[LAK on r2SCAN geometries] In-Zn-O in the amorphous phase (In:Zn at. ratio 5:1), In atom (bonded to 6 O; 2.63 Å from the defect) at interstitial H (charge -1; as a hydroxyl; nearest metals In at 2.6 Å, In at 2.6 Å, In at 2.7 Å, Zn at 2.9 Å and In at 2.9 Å) (remark: such values missed their lab check, which had only other elements; a learned potential made the glass; it may ionize in a larger cell; metals trap two of the electrons, and in HSE06 such forms are almost never as stable as charge +1; includes a lasting rearrangement of the glass): ¹¹⁵In quadrupolar coupling constant C_Q = 62 MHz
[LAK on r2SCAN geometries] In-Ga-O in the amorphous phase (In:Ga at. ratio 3:1), In atom (bonded to 4 O; to 5 O without the defect; 2.29 Å from the defect) at an O vacancy (charge 0; the missing O was bonded to 2 In and 1 Ga; nearest metals In at 1.6 Å, Ga at 1.6 Å, In at 2.3 Å, In at 3.2 Å and Ga at 3.5 Å) (remark: such values missed their lab check, which had only other elements; a learned potential made the glass): ¹¹⁵In quadrupolar coupling constant C_Q = -361 MHz
[HSE06 on r2SCAN geometries] amorphous In-Ga oxide (In:Ga = 2:1), In atom (bonded to 6 O; to 5 O without the defect; 2.65 Å from the defect) at interstitial H (charge -1; as a hydroxyl; nearest metals In at 2.5 Å, Ga at 2.6 Å, In at 2.6 Å, In at 2.7 Å and In at 3.3 Å) (remark: such values missed their lab check, which had only other elements; a learned potential made the glass; metals trap two of the electrons, and in HSE06 such forms are almost never as stable as charge +1): ¹¹⁵In quadrupolar coupling constant C_Q = -176 MHz
[LAK on r2SCAN geometries] amorphous In2O3, In atom (bonded to 5 O; to 6 O without the defect; 2.36 Å from the defect) at an O vacancy holding two H (charge +2; as one H on metal and a hydroxyl; the missing O was bonded to 4 In; nearest metals In at 2.1 Å, In at 2.1 Å, In at 2.4 Å, In at 2.6 Å and In at 3.5 Å) (remark: such values missed their lab check, which had only other elements; a learned potential made the glass): ¹¹⁵In quadrupolar coupling constant C_Q = 128 MHz